Relaxed structures from a DFT study of a Ge vacancy near the interface of HfO2/SiO2 on Si0.75Ge0.25(001) strained to Si

They can include metastable forms and reference structures, such as a clean host or a free molecule. Learned potentials proposed many of the starting structures, and made any amorphous part.

A periodic cell (Ge43H8Hf66O260Si200), relaxed in HSE06:
577
Lattice="10.8885 10.8885 0 -10.8885 10.8885 0 1.0626 -0.3853 38.1647" pbc="T T T"
O 3.006 7.967 0.093
O -2.608 8.147 0.134
O -7.936 13.646 0.132
O 2.86 13.62 0.092
O -2.534 19.028 0.138
Si -1.394 9.224 0.218
Si 4.048 14.733 0.231
Si -1.383 20.172 0.206
Si 4.031 9.214 0.304
Si -6.916 9.493 0.276
Si 1.611 12.605 0.326
Si -6.745 14.758 0.283
Si 1.999 17.969 0.302
Si -3.772 7.048 0.376
Si -3.632 17.867 0.408
Si 1.574 2.013 0.53
Si 1.944 6.787 0.467
Si -3.308 12.673 0.481
Si 7.525 12.707 0.519
Si -1.687 14.45 0.484
Si -1.727 3.604 0.598
Si 0.213 8.037 1.525
Ge 2.809 10.86 1.493
Si 0.262 19.048 1.518
Ge 5.655 8.17 1.644
Ge -5.366 8.276 1.609
Si -2.33 10.917 1.637
Ge -8.149 11.037 1.588
Si 8.561 10.968 1.632
Si -5.11 13.645 1.604
Si 5.663 13.635 1.617
Si 3.073 16.397 1.626
Ge -2.729 5.418 1.699
Ge -2.532 16.265 1.728
Ge 0.103 13.63 1.773
Si 3.093 5.224 1.929
Ge 0.106 3.197 2.14
Si -1.16 6.712 2.921
Si 1.506 9.453 2.947
Ge -3.872 9.629 2.949
Si 4.278 12.194 2.892
Si -6.554 12.297 2.886
Si -9.39 9.56 2.995
Ge 7.067 9.626 2.974
Ge 1.576 15.099 2.993
Si -1.045 17.677 2.954
Si -6.567 6.835 3.083
Si 4.387 6.775 3.097
Si -3.922 14.983 3.137
Si 6.856 14.973 3.139
Si -1.102 1.379 3.154
Si -1.09 12.165 3.172
Ge 3.014 3.069 4.029
Si 0.11 5.12 4.074
Ge -2.507 8.131 4.33
Si 2.897 8.111 4.325
Ge 2.938 13.583 4.32
Ge -2.425 19.072 4.339
Si -7.987 8.22 4.357
Si 0.272 10.799 4.449
Si -5.279 10.95 4.361
Si 5.576 10.874 4.35
Si -2.505 13.595 4.417
Si 8.265 13.559 4.416
Si 0.219 16.392 4.43
Si -5.28 5.484 4.5
Si -10.624 10.927 4.459
Si -5.148 16.403 4.517
Si 1.516 6.589 5.487
Si 1.632 1.566 5.608
Si -1.223 4.051 5.718
Si 4.315 4.145 5.717
Si -1.143 9.473 5.731
Si 4.25 9.482 5.735
Si -6.612 9.574 5.737
Si -3.885 12.243 5.721
Si 6.91 12.211 5.733
Si 1.569 17.753 5.739
Si -3.882 6.831 5.803
Si 9.773 9.567 5.76
Si 1.593 12.224 5.774
Si -1.131 14.978 5.769
Si 4.235 14.977 5.754
Si -3.78 17.754 5.82
Ge 0.188 7.982 6.998
Si -7.933 11.042 7.042
Si 0.2 2.744 7.085
Si -2.507 5.459 7.123
Ge 2.89 5.452 7.077
Si -5.254 8.206 7.14
Si 5.66 8.182 7.138
Ge -2.519 10.857 7.102
Si 2.959 10.887 7.131
Ge 8.336 10.887 7.111
Ge -5.262 13.595 7.088
Si 0.222 13.598 7.133
Ge 5.581 13.589 7.121
Ge 2.892 16.358 7.136
Ge 0.191 19.06 7.149
Si -2.449 16.364 7.158
Ge 1.545 9.462 8.424
Si -1.149 1.371 8.466
Ge -3.907 4.101 8.501
Si 1.532 4.096 8.491
Si -6.581 6.814 8.506
Si -1.171 6.765 8.537
Si 4.298 6.798 8.477
Si -3.887 9.528 8.528
Si 6.999 9.528 8.538
Ge -9.308 9.639 8.46
Si -1.149 12.235 8.483
Si -6.599 12.273 8.533
Ge -3.89 15.011 8.495
Si 1.537 14.98 8.525
Si 4.271 12.23 8.559
Si -1.148 17.698 8.58
Si 0.144 10.824 9.825
Si 2.935 2.792 9.854
Si 0.203 5.433 9.905
Si -5.269 5.46 9.906
Si 5.611 5.457 9.894
Ge -7.931 8.205 9.888
Si -2.528 8.164 9.89
Ge 2.956 8.151 9.903
Si 8.354 8.177 9.915
Si -5.207 10.917 9.889
Si 5.683 10.907 9.909
Si 11.027 10.899 9.866
Ge -2.532 13.574 9.903
Ge 8.361 13.582 9.907
Si 2.935 13.66 9.872
Si 0.21 16.331 9.925
Si 1.545 1.394 11.09
Si 1.538 12.233 11.064
Si -1.188 4.105 11.248
Si -3.907 6.815 11.237
Si 6.968 6.816 11.238
Si 4.362 9.54 11.245
Si -6.516 9.557 11.246
Si -1.193 14.991 11.244
Si 4.295 4.106 11.315
Si 1.555 6.792 11.286
Si -1.2 9.523 11.301
Si 9.691 9.544 11.311
Si 4.299 14.99 11.318
Si 1.563 17.71 11.278
Si -3.895 12.227 11.355
Si 7 12.226 11.36
Ge 0.166 2.65 12.515
Ge -7.941 10.987 12.466
Ge 2.946 10.975 12.466
Ge 0.158 13.509 12.486
Si 0.198 8.165 12.64
Si 0.198 19.063 12.642
Ge -2.565 5.465 12.655
Si 2.97 5.527 12.671
Ge -5.207 8.177 12.707
Ge 5.675 8.173 12.713
Si -5.24 13.614 12.722
Si 5.655 13.614 12.726
Ge -2.574 16.35 12.65
Si 2.973 16.425 12.659
Si -2.559 10.848 12.75
Si 8.333 10.857 12.765
Si -9.253 9.585 13.836
Si 1.632 9.577 13.836
Ge 1.553 14.945 13.817
Ge 1.558 4.068 13.855
Si -1.157 6.839 14.039
Si -6.613 12.215 14.033
Si -1.134 12.187 14.022
Si 4.274 12.211 14.028
Si 9.762 12.197 14.033
Si -1.161 17.727 14.031
Si -3.92 14.981 14.122
Si 6.975 14.983 14.126
Si 4.227 6.904 14.159
Si 4.231 17.794 14.154
Ge -3.856 9.507 14.306
Ge 7.03 9.507 14.309
Si 2.631 2.494 15.206
Si 0.01 5.2 15.195
Si 2.626 13.384 15.19
Si 0.008 16.075 15.169
Si 0.542 0.168 15.263
Si -2.192 2.956 15.292
Si -7.638 8.769 15.312
Si 3.247 8.766 15.315
Si -5.837 10.415 15.345
Si 5.047 10.413 15.346
Si 0.537 11.053 15.257
Si -2.198 13.837 15.281
Si -5.05 5.749 15.424
Si 5.836 5.747 15.426
Si -2.637 7.819 15.604
Si 8.25 7.816 15.603
O 1.557 1.369 15.699
O 1.548 12.262 15.683
O -1.093 14.971 15.736
O -1.091 4.092 15.754
O -3.827 6.739 15.856
O 7.061 6.736 15.856
H 0.763 5.809 16.31
H 0.773 16.672 16.283
O 3.037 14.175 16.545
O 3.049 3.28 16.561
O -2.729 13.078 16.629
O 8.164 13.081 16.636
O 0.303 10.245 16.67
O 0.303 21.13 16.671
O 2.475 8.657 16.792
H -5.591 10.839 16.753
H 5.29 10.845 16.753
O 5.134 16.278 16.849
O 2.479 19.548 16.79
O 5.133 5.388 16.852
O -1.994 8.055 17.102
O -1.992 18.942 17.1
Si 1.275 9.367 17.647
Si 1.279 20.255 17.647
O -4.42 14.412 18.044
O 6.472 14.417 18.045
Si 2.583 3.374 18.104
Si -3.028 13.592 18.134
Si 7.863 13.595 18.14
Si 2.581 14.261 18.092
O 1.068 3.984 18.223
O -0.845 5.913 18.164
O 1.066 14.871 18.218
O -0.841 16.8 18.155
Si 5.317 4.633 18.26
Si -1.098 7.5 18.346
O 0.33 8.256 18.343
Si 5.316 15.524 18.257
Si -1.094 18.386 18.343
O 0.334 19.141 18.341
O -1.664 3.471 18.616
O -1.666 14.359 18.607
O -8.233 12.793 18.743
O 2.653 12.79 18.726
O 3.825 4.207 18.762
Si -0.388 4.486 18.799
O -8.934 10.267 18.809
O 1.953 10.266 18.809
O 3.824 15.09 18.751
Si -0.389 15.373 18.792
O -3.408 12.376 19.105
O 7.478 12.38 19.109
O 5.943 5.549 19.441
O -4.951 5.551 19.441
Si -8.842 11.637 19.671
Si 2.047 11.64 19.665
O -1.862 7.753 19.783
O -1.856 18.638 19.782
O 0.542 1.244 20.048
O 0.543 12.137 20.044
O -4.237 10.077 20.135
O 6.651 10.078 20.134
O -0.183 4.703 20.374
Si -3.368 11.436 20.406
Si 7.519 11.437 20.408
O -0.187 15.589 20.368
O -1.779 11.135 20.624
O 9.107 11.135 20.628
Si -4.518 5.181 20.96
O -7.981 11.46 21.02
O 2.91 11.467 21.013
Si -4.518 16.066 20.961
Si -0.512 1.019 21.224
O -3.078 4.527 21.247
Si -0.51 11.908 21.22
O -3.079 15.413 21.25
Si -1.697 7.981 21.383
Si -1.695 18.867 21.382
Hf -4.901 8.795 21.458
Hf 5.988 8.791 21.454
O -5.625 15.047 21.599
O 5.263 15.051 21.599
O 6.361 6.65 21.66
O -4.525 6.653 21.659
O 3.237 5.76 21.841
O -0.539 8.937 21.786
O -3.841 12.105 21.789
O 7.046 12.106 21.791
O 3.235 16.651 21.84
O -0.541 19.826 21.79
Hf -1.187 4.455 21.989
O -6.743 8.229 22.044
Hf -1.186 15.343 21.986
O -0.864 2.405 22.064
O 4.146 8.227 22.052
O -0.865 13.292 22.062
O -1.583 6.566 22.225
O -3.046 8.55 22.195
O 7.841 8.546 22.191
O -1.583 17.452 22.225
O 2.842 3.148 22.336
O 1.551 7.705 22.323
O 2.84 14.039 22.333
O 1.551 18.598 22.323
Si 3.876 4.37 22.364
Si 3.874 15.261 22.361
O 0.146 0.274 22.506
Si 3.01 7.189 22.544
O 0.151 11.162 22.5
Si 3.011 18.081 22.541
O 5.416 10.248 22.742
O -5.482 10.256 22.741
Hf -7.765 11.925 22.929
Hf 3.118 11.926 22.925
O 0.377 4.798 23.317
Hf 0.693 9.234 23.3
O 0.375 15.687 23.314
Hf 0.693 20.124 23.302
O 2.59 9.962 23.445
Hf -3.322 6.629 23.486
O -8.297 9.963 23.453
Hf -3.325 17.514 23.485
Hf -4.322 11.739 23.683
Hf 6.569 11.735 23.684
O -6.014 12.818 23.741
O 4.873 12.812 23.733
O 1.579 1.818 23.889
O 1.576 12.709 23.883
O 3.83 4.598 24.019
O -4.428 5.007 23.998
O 3.831 15.488 24.016
O -4.431 15.892 24
Hf -0.459 1.541 24.121
O -2.044 4.86 24.109
Hf -0.462 12.431 24.115
O -2.047 15.748 24.11
O 3.341 7.21 24.216
O -5.017 7.604 24.212
O 5.872 7.6 24.216
O -2.494 12.869 24.169
O 8.398 12.866 24.17
O 3.342 18.101 24.213
Hf 1.834 3.828 24.346
Hf -6.45 9.197 24.3
Hf 4.437 9.193 24.295
Hf 1.832 14.718 24.344
O 0.563 7.827 24.831
O 0.561 18.717 24.832
Hf -0.475 6.029 24.895
O -0.256 10.613 24.905
O 10.639 10.614 24.912
Hf -0.477 16.919 24.894
O -2.178 18.319 24.947
O -2.176 7.429 24.951
O -4.67 10.155 25.056
O 6.211 10.153 25.061
Hf 5.032 5.914 25.168
O 3.702 11.211 25.244
Hf -3.401 14.493 25.189
Hf 7.487 14.492 25.186
Hf 5.032 16.804 25.161
O -7.178 11.212 25.252
O 0.11 3.058 25.433
O 0.106 13.945 25.428
O 1.364 5.481 25.622
O 1.363 16.37 25.619
O -4.327 12.564 25.693
O 6.56 12.566 25.686
Hf -6.364 13.069 25.883
Hf 4.523 13.069 25.868
O 2.703 3.006 26.066
O 2.702 13.892 26.058
O -5.317 14.891 26.11
O 5.572 14.893 26.104
Hf 2.147 7.31 26.183
O -7.19 8.768 26.197
O 3.7 8.768 26.195
Hf 2.145 18.202 26.179
O -4.205 6.273 26.509
O 6.685 6.262 26.507
O 3.743 6.02 26.685
O -2.282 9.752 26.695
O 8.602 9.762 26.689
O 3.741 16.909 26.675
O -1.11 5.993 26.774
O -1.112 16.879 26.771
Hf -4.057 10.646 26.917
Hf 6.818 10.633 26.924
O 1.456 0.769 27.048
Hf -2.592 7.569 26.955
Hf 8.292 7.571 26.952
O 1.276 9.115 27.046
Hf -0.363 10.423 26.96
Hf 10.521 10.421 26.968
O 1.452 11.655 27.034
O 1.277 20.007 27.048
O -2.914 3.751 27.081
Hf -7.87 10.464 27.094
Hf 3.016 10.464 27.086
O -2.916 14.634 27.086
O -0.959 1.45 27.222
O -0.97 12.335 27.22
Hf 0.934 2.705 27.334
Hf 0.928 13.595 27.331
O -6.211 11.792 27.534
O 4.684 11.789 27.518
O -4.411 8.847 27.742
O 6.499 8.819 27.742
Hf -4.385 4.92 28.075
Hf -4.391 15.796 28.077
O 1.929 6.89 28.237
O -0.917 7.921 28.198
O 1.931 17.783 28.234
O -0.917 18.819 28.183
O 7.252 12.022 28.347
O -0.509 3.905 28.375
O -3.644 12.019 28.362
O -0.512 14.795 28.368
O 2.23 3.781 28.503
O 2.235 14.67 28.486
Hf -2.028 13.379 28.554
Hf 8.863 13.38 28.55
Hf 3.371 5.463 28.674
O -2.863 6.163 28.719
O -5.993 14.565 28.662
O 4.901 14.575 28.653
Hf 3.374 16.357 28.661
O -2.867 17.052 28.715
Hf -0.931 5.851 28.921
Hf -0.935 16.744 28.913
O -5.684 6.412 29.018
O 5.209 6.393 29.024
O 2.778 9.697 29.049
O -0.267 10.318 29.042
Hf 0.83 8.501 29.149
O -8.111 9.709 29.055
O 10.619 10.322 29.052
Hf 0.834 19.399 29.146
Hf -5.313 12.748 29.398
Hf 5.585 12.763 29.369
O 0.92 12.751 29.531
O 0.924 1.861 29.565
Hf 5.76 8.329 29.578
Hf -5.153 8.361 29.569
O -3.602 14.342 29.589
O 7.293 14.348 29.578
O 5.395 10.474 29.822
O -5.518 10.505 29.863
O -7.185 12.394 30.106
O 3.724 12.386 30.069
O 0.177 6.928 30.289
O 0.169 17.834 30.281
Hf 2.349 2.983 30.394
O -1.622 12.752 30.439
O 9.259 12.752 30.439
Hf 2.357 13.856 30.367
O -3.529 8.226 30.532
O 2.884 15.995 30.543
O 2.877 5.116 30.56
O 7.374 8.208 30.554
Hf 3.605 10.348 30.705
Hf -7.328 10.373 30.737
Hf 0.003 11.367 30.752
Hf 10.891 11.37 30.771
O -1.342 4.639 30.938
O -1.344 15.534 30.917
O -6.496 8.5 31.092
O 4.421 8.478 31.102
O 0.913 9.348 31.056
O 0.94 20.25 31.056
O -5.043 13.372 31.442
O 5.857 13.362 31.41
Hf -2.964 14.127 31.572
Hf 7.927 14.12 31.566
O 1.947 11.714 31.771
O 1.067 14.567 31.831
O 1.922 0.846 31.864
O 1.064 3.686 31.862
Si -3.18 8.415 32.095
Si 7.716 8.407 32.117
Si -0.301 15.379 32.129
O 3.517 3.398 32.243
Si -0.306 4.495 32.158
O -3.835 4.92 32.216
O 3.518 14.273 32.221
Hf 0.273 7.86 32.317
O -3.817 15.809 32.255
Hf 0.282 18.751 32.308
O -1.717 7.863 32.355
O -1.007 10.972 32.446
O 2.401 18.101 32.44
O -1.707 18.745 32.366
O 2.404 7.212 32.477
O -3.427 9.957 32.48
O 7.463 9.951 32.496
O 9.876 10.976 32.456
Hf 2.525 16.074 32.625
Hf 2.52 5.185 32.656
Si -6.064 13.488 32.717
Si 4.83 13.475 32.675
O 0.353 5.813 32.801
O -3.063 12.595 32.805
O 7.821 12.595 32.812
O 0.358 16.696 32.774
O -4.382 7.592 32.909
O 6.52 7.588 32.942
O -7.679 9.848 32.935
O 3.213 9.826 32.903
O 4.246 11.998 33.041
O 4.738 5.954 33.126
Hf -6.832 7.958 33.148
Si -2.476 11.132 33.092
Si 8.408 11.132 33.105
O -6.656 12.025 33.114
O 4.732 16.842 33.108
Si -4.508 5.94 33.232
Hf 4.052 7.944 33.193
Si 2.741 11.351 33.163
O -1.114 14.471 33.236
O -1.118 3.598 33.272
Si 6.387 5.939 33.267
Si -8.158 11.368 33.253
O 5.433 14.183 34.013
O 0.341 8.679 34.12
O -5.468 14.209 34.053
O 0.312 19.604 34.098
O 1.912 11.667 34.471
O 1.962 0.785 34.619
O 2.459 5.168 34.617
O -3.673 5.833 34.625
O 2.445 16.081 34.585
O -2.632 10.949 34.711
O 8.263 10.947 34.726
O -3.687 16.723 34.674
Si -0.904 3.434 34.929
Si -0.896 14.316 34.893
O 3.425 18.488 34.999
O 3.461 7.541 35.069
O 0.629 13.77 35.231
O 0.622 2.9 35.273
O -1.589 7.441 35.404
O -2.079 13.38 35.43
O 8.802 13.376 35.444
O -1.242 15.791 35.435
O -1.614 18.349 35.406
O -1.271 4.895 35.496
Si -0.089 8.095 35.549
O 3.489 13.406 35.492
Si 5.113 13.663 35.539
Si -0.12 19.022 35.529
O 3.5 2.551 35.584
Si -2.405 6.062 35.619
Si 1.956 12.838 35.597
Si -5.764 13.694 35.59
Si -2.384 16.943 35.626
Si 2.445 17.328 35.608
Si 1.958 2.007 35.713
Si 2.473 6.378 35.687
Si -3.071 12.123 35.726
Si 7.811 12.121 35.737
O 6.199 12.441 35.677
O -4.677 12.467 35.701
O 0.974 6.944 35.94
O 0.94 17.859 35.884
O -0.041 9.168 36.797
O -5.401 14.691 36.834
O 5.438 14.655 36.792
O -0.052 20.096 36.775
O 1.862 12.136 37.049
O -3.096 6.05 37.084
H 5.599 9.283 37.146
O 2.845 16.761 37.08
O -2.992 16.87 37.125
O 2.818 5.726 37.154
H -5.209 9.685 37.233
O -2.733 11.642 37.219
O 8.129 11.673 37.244
O 1.797 1.504 37.257
H -0.118 14.516 37.341
H -0.107 3.627 37.458
O -6.908 7.954 37.979
